Computed values

At the rev-vdW-DF2 level, ordered Hf0.5Zr0.5S2 in P2/m shows a formation energy referenced to the R-3m phases of HfS2 and ZrS2 of 0.777 meV per atom.